First-principles data

Formula, Method, Remark, Energy of the defect at the boundary minus that of the same defect in bulk Al3Sc [eV]
diffusion of the pair of substitutional Nb and a vacancy on Al sites along the Σ5 (210)[001] symmetric tilt grain boundary in L12 Al3Sc, GGA-PBEsol, not checked against measurements, -1.25